DFT results

RbCaSb [P4/nmm, no. 129], (100) facet, d_slab = 16.0 Å by LDA -> ionization energy 3.1 eV
Ti2WB2, film, in (100) orientation,, thickness: approx. 9 Å, indexing: ordered cell by HSE -> calculated band gap 0.0 eV
ScPbIO6 [P312, no. 149], neutral fluorine in an interstitial position, pure-element reservoirs, 27-atom supercell by SevenNet-l3i5 (machine-learned potential) -> ΔE_f -1.5 eV
BaSrPtO3 [C2/m], (100) surface, 19.4 Å film by HSE -> calculated minimum direct energy gap 2.057 eV
HfZr2CoNi2Al3 [Amm2] by vdW-DF3-opt2 -> volume per atom 16 Å^3/atom
CoNiAgSb4 [C2/m, no. 12] by MACE-MPA-0 (machine-learned potential) -> bulk modulus 78 GPa
Ta2WMoO11 [R3m, no. 160], ultrathin sheet, layer count 2 by HSE (remark: doubtful) -> ionization energy 10.1 eV
Zn2Hg3SeTe4 [C2] by GW (G0W0@HSE06) -> calculated band gap 0.8 eV
K2TiWN4 [I-4, no. 82], neutral antisite titanium on the potassium sublattice (site 1 of 2), calculated in a cell of 40 atoms by r²SCAN -> average displacement of first-nearest-neighbor atoms away from the defect site -0.438 Å, max. displacement of host atoms 0.462 Å
SrPb2Te3 [Immm] by r²SCAN -> formation energy per atom -1.0 eV per atom
LaCu2, film, in (110) orientation,, thickness t ≈ 13 Å by HSE -> E_vac − E_F 3.1 eV
Ti4InSbN2 [P-6m2, no. 187], neutral nitrogen interstitial, calculated in a cell of 32 atoms by EV93 -> density of states within about 0.4 eV of the Fermi energy 0.557 states/eV per atom
BaPtCu [P-6m2, no. 187] by r²SCAN+rVV10 -> density of states within about 0.4 eV of the Fermi energy 0.402 states/eV per atom
Sn7Ge9 [P1, no. 1] by r²SCAN0 -> calculated electronic gap between occupied and empty levels 0.000 eV
CsHO [Pnma, no. 62], (100) facet, d_slab = 6.6 Å by LDA -> ionization energy 3.8 eV
Sc2Co2Si [C2/m], neutral Co vacancy, 35-atom cell by r²SCAN -> density of states within about 0.4 eV of the Fermi energy 0.873 states/eV per atom